First-principles data

Compound & Symmetry & System & Functional & Remark & Result \\
\hline
Co2Cu2NiTa & #44 & - & DFT-PBEsol & - & cell volume per atom 12 Å³ per atom \\
kesterite Cu2ZnGeS4 & I-4 & +1.5% biaxial strain in the (110) plane & DFT-HSE06 & without LO-TO splitting & highest optical phonon frequency at Γ 375 cm^-1 \\